Calculated properties

intermetallic AgAl5 (Pmmm, #47) / PET-OMat-S (machine-learned potential) / heat of formation: 0.00 eV atom⁻¹
intermetallic SrGa2 (I4_1/amd, #141) / vdW-DF2 / heat of formation: -0.48 eV atom⁻¹
Hg4SSe2Te (P4/mmm, #123) / BLYP / heat of formation: -0.13 eV atom⁻¹
scandium tin oxide Sc6Sn2O (P-3m1, #164) / BLYP / heat of formation: -1.00 eV atom⁻¹
ZrW2N3 (R32) / r2SCAN meta-GGA / heat of formation: -0.79 eV atom⁻¹
CuNi4Al5 (P4/mmm) / PET-OMat-S (machine-learned potential) / heat of formation: -0.57 eV atom⁻¹
ordered Mg0.75Zn0.25O (Imm2, #44) / MACE-MPA-0 (machine-learned potential) / heat of formation: -2.47 eV atom⁻¹
hafnium zirconium tin carbide HfZrSnC (P-3m1, #164) / DFT-LDA / heat of formation: -0.89 eV atom⁻¹